[DD-PBE0 on HSE06 geometries] GaN (gallium mononitride), Sc–Fe defect pair (Sc_Ga–Fe_Ga), charge 0, spin 5/2, about C1 symmetry, nucleus: Sc with 4 N at 2.05 to 2.07 Å, part of the defect, 3.21 Å from the atom with the most spin (remark: transition-metal guests' couplings missed their lab check): a_iso(⁴⁵Sc) = 4.20 MHz, ⁴⁵Sc dipolar hyperfine coupling constant T (A∥ = a_iso + 2T) = -0.56 MHz
[HSE06] 4H-carborundum, Sc–Sc defect pair (Sc_Si–Sc_Si), 4H polytype, charge -1, spin 1/2, on the quasi-cubic site of Si and the quasi-cubic site of Si, about C1 symmetry, nucleus: Sc with 4 C at 2.09 to 2.13 Å, part of the defect, 2.12 Å from the atom with the most spin (remark: transition-metal guests' couplings missed their lab check): a_iso(⁴⁵Sc) = 20.2 MHz, ⁴⁵Sc dipolar hyperfine coupling constant T (A∥ = a_iso + 2T) = 14.5 MHz
[DD-PBE0 on HSE06 geometries] monoclinic hafnium(IV) oxide (P21/c, #14), Si–Sc defect pair (Si_Hf–Sc_Hf), charge -2, spin 1/2, about C1 symmetry, nucleus: Sc with 7 O at 2.05 to 2.31 Å, part of the defect, 2.88 Å from the atom with the most spin (remark: transition-metal guests' couplings missed their lab check): a_iso(⁴⁵Sc) = 6.43 MHz, ⁴⁵Sc dipolar hyperfine coupling constant T (A∥ = a_iso + 2T) = 0.74 MHz